| Formula | System | Functional | Remark | Minimum log10 ratio of the uptake rate on Cu(111) to that on SiOCH at 150 °C | Minimum log10 ratio of the uptake rate on Cu(111) to that on SiOCH at 250 °C | Minimum log10 ratio of the uptake rate on Cu(111) to that on SiOCH at 350 °C | Upper bound on log10 of the uptake-rate ratio, Cu(111) to SiOCH, at 150 °C | Upper bound on log10 of the uptake-rate ratio, Cu(111) to SiOCH, at 250 °C | Upper bound on log10 of the uptake-rate ratio, Cu(111) to SiOCH, at 350 °C |
|---|---|---|---|---|---|---|---|---|---|
| clean Cu(111) vs. SiOCH modelled as methylated a-SiO2 with 2.8 Si-CH3/nm² and 1.4 OH/nm² | initial uptake of tricarbonyl(1,3-cyclohexadiene)ruthenium with no inhibitor, precursor gas at 10 Pa | transition-state theory on rev-vdW-DF2//r2SCAN+rVV10 (no better than guessing on published processes) | this method missed its lab check on sticking probabilities; first steps on ideal surfaces, not a film's selectivity; one patch of a glass that a learned potential made; the limits are for a further step that takes 1 s or no time; the slab may have a lower form; this approach missed its lab check on selectivity | 12.0 | 7.8 | 4.9 | 17.6 | 15.2 | 13.3 |